Q: What does r2SCAN+rVV10 give for the reaction Hf(NH2)2* + 2 Cl* → Hf vacancy + HfCl2(NH2)2(g) at a top Hf atom (originally bonded to 4 O and 3 Cl) on chlorinated monoclinic HfO2(-111), with 9.2 Cl per nm² (1.31 nm² cell) (remark: not checked against measurements; includes the strain of a crowded layer; may include a rearrangement of the surface)?
A: The E$_{des}$ of the etch product is 3.18 eV.

Q: What does rev-vdW-DF2//r2SCAN+rVV10 give for the reaction Zr(en)* + 4 F* → ZrF4(en)(g) (en = ethylenediamine) at the added Zr atom (originally bonded to 6 F) on β-ZrF$_4$(100) plus one ZrF$_4$ formula unit (1.54 nm² surface cell) (remark: not checked against measurements)?
A: The E$_{des}$ of the etch product is 2.53 eV.